Computed values

crystal, method, remark, result
one Ir atom on a free-standing 1H-MoSe2 sheet with an isolated Mo vacancy, RPBE on r2SCAN+rVV10 geometries, not checked against measurements; a trap on the path costs more to leave; leaving the opening costs more, barrier to pass through the sheet from where it lands 0.14 eV
one Sr atom on free-standing monolayer 1H-MoS2 with two neighbouring S vacancies in the upper face, rev-vdW-DF2 on r2SCAN+rVV10 geometries, not checked against measurements, barrier to pass through the sheet from where it lands (from above) 7.84 eV; barrier to pass through the sheet from where it lands (from below) 6.97 eV
"Ti adatom on a free-standing 1T-TiS2 monolayer with a nearest-neighbour S divacancy across the layer, one vacancy in the top and one in the bottom face", HSE06+rVV10 on r2SCAN+rVV10 geometries, not checked against measurements; the empty opening is metastable; a trap on the path costs more to leave, barrier to pass through the sheet from where it lands 0.55 eV
Ta single atom on defective free-standing 1H-WSe2 monolayer with a seven-atom vacancy (1 W + its 6 Se neighbours), RPBE on r2SCAN+rVV10 geometries, not checked against measurements; may not be converged; the empty opening is metastable; leaving the opening costs more, barrier to pass through the sheet from where it lands 0.66 eV
"Rh adatom on a free-standing 1T-PtS2 monolayer with a nearest-neighbour S divacancy across the layer, one vacancy in the top and one in the bottom face", r2SCAN+rVV10, not checked against measurements; the empty opening is metastable, barrier to pass through the sheet from where it lands 1.90 eV
single Al adatom on suspended graphene containing a triple vacancy, RPBE on r2SCAN+rVV10 geometries, not checked against measurements; leaving the opening costs more, barrier to pass through the sheet from where it lands 0.27 eV
single Pd adatom on a free-standing pristine 1T-PtSe2 monolayer, RPBE on r2SCAN+rVV10 geometries, not checked against measurements; may not be converged, barrier to pass through the sheet from where it lands 2.33 eV
one Bi adatom on free-standing monolayer 1H-MoS2 with a 21.8° pentagon/heptagon tilt grain boundary (Mo-Mo bonded), r2SCAN+rVV10, not checked against measurements, barrier to pass through the sheet from where it lands 3.82 eV
isolated Mg atom on a suspended pristine InSe monolayer, rev-vdW-DF2 on r2SCAN+rVV10 geometries, not checked against measurements; may not be converged; a trap on the path costs more to leave, barrier to pass through the sheet from where it lands 1.16 eV
one Bi atom on free-standing monolayer h-BN with a six-atom hole (one ring), r2SCAN+rVV10, "not checked against measurements; the atom falls into the opening, which then holds it; leaving the opening costs more", barrier to pass through the sheet from where it lands 0.00 eV
one Cr atom on free-standing monolayer h-BN with a single B vacancy whose 3 rim atoms are replaced by O, HSE06+rVV10 on r2SCAN+rVV10 geometries, not checked against measurements; assumes that the spin changes freely, barrier to pass through the sheet from where it lands 2.59 eV
one In atom on free-standing monolayer GaSe with one Se vacancy in the upper face, r2SCAN+rVV10, not checked against measurements, barrier to pass through the sheet from where it lands (from above) 1.80 eV; barrier to pass through the sheet from where it lands (from below) 1.55 eV
one Mo adatom on free-standing monolayer 1T-PtSe2 with one Pt vacancy, rev-vdW-DF2 on r2SCAN+rVV10 geometries, not checked against measurements; a trap on the path costs more to leave; leaving the opening costs more, barrier to pass through the sheet from where it lands (from above) 0.15 eV; barrier to pass through the sheet from where it lands (from below) 3.02 eV
"Pb/1H-MoS2 monolayer with one upper-face S monovacancy (one Pb atom, no substrate)", rev-vdW-DF2 on r2SCAN+rVV10 geometries, not checked against measurements; assumes that the spin changes freely, barrier to pass through the sheet from where it lands (from above) 7.64 eV; barrier to pass through the sheet from where it lands (from below) 5.75 eV
one Ag atom on free-standing monolayer 1H-WS2 with one W vacancy, r2SCAN+rVV10, not checked against measurements; leaving the opening costs more, barrier to pass through the sheet from where it lands 0.02 eV
"single Cu atom on S-deficient freestanding monolayer 1T-ZrS2, one S atom removed from the top surface", r2SCAN+rVV10, not checked against measurements, barrier to pass through the sheet from where it lands (from above) 1.37 eV; barrier to pass through the sheet from where it lands (from below) 1.20 eV
one Ni atom on free-standing monolayer h-BN with a six-atom hole (one ring) whose 6 rim atoms each carry one H, rev-vdW-DF2 on r2SCAN+rVV10 geometries, not checked against measurements; the atom pulls one of the sheet's from its place; leaving the opening costs more, barrier to pass through the sheet from where it lands 0.57 eV
"one Ir atom on free-standing monolayer 1H-MoS2 with two S vacancies, one in each face and as close as they can be, at 2% biaxial tension", rev-vdW-DF2 on r2SCAN+rVV10 geometries, not checked against measurements; leaving the opening costs more, barrier to pass through the sheet from where it lands 0.75 eV
single V adatom on substrate-free graphene with a Stone-Wales defect, rev-vdW-DF2 on r2SCAN+rVV10 geometries, not checked against measurements; assumes that the spin changes freely, barrier to pass through the sheet from where it lands 2.70 eV
single palladium adatom on suspended monolayer MoS2 (1H polytype) without defects, HSE06+rVV10 on r2SCAN+rVV10 geometries, not checked against measurements; the top is a crossing of two electronic states; assumes that the spin changes freely, barrier to pass through the sheet from where it lands 5.32 eV
single Ni adatom on freestanding 1H-MoS2 monolayer with a vertical O_S + O_S substitutional pair, r2SCAN+rVV10, not checked against measurements; assumes that the spin changes freely, barrier to pass through the sheet from where it lands 3.53 eV
single Nb adatom on a free-standing pristine 1T-PtSe2 monolayer, HSE06+rVV10 on r2SCAN+rVV10 geometries, not checked against measurements; may not be converged, barrier to pass through the sheet from where it lands 1.21 eV
"single Li atom on S-deficient freestanding monolayer 1T-ZrS2, one S atom removed from the top surface", rev-vdW-DF2 on r2SCAN+rVV10 geometries, not checked against measurements, barrier to pass through the sheet from where it lands (from above) 2.02 eV; barrier to pass through the sheet from where it lands (from below) 1.94 eV
one Ti atom on free-standing monolayer 1H-MoTe2 with O in place of one Te of the upper face, HSE06+rVV10 on r2SCAN+rVV10 geometries, not checked against measurements; a trap on the path costs more to leave; assumes that the spin changes freely, barrier to pass through the sheet from where it lands (from above) 2.34 eV; barrier to pass through the sheet from where it lands (from below) 1.79 eV
Bi single atom on defective free-standing 1H-WSe2 monolayer with a seven-atom vacancy (1 W + its 6 Se neighbours), r2SCAN+rVV10, "not checked against measurements; the empty opening is metastable; the atom falls into the opening, which then holds it; leaving the opening costs more", barrier to pass through the sheet from where it lands 0.00 eV
Sn adatom on a free-standing 1H-MoTe2 monolayer with a V_Te2 column vacancy (top and bottom Te of the same column missing), r2SCAN+rVV10, not checked against measurements; leaving the opening costs more, barrier to pass through the sheet from where it lands 0.52 eV
one Na atom on free-standing monolayer h-BN with a six-atom hole (one ring) whose 6 rim atoms each carry one H, HSE06+rVV10 on r2SCAN+rVV10 geometries, not checked against measurements, barrier to pass through the sheet from where it lands 1.33 eV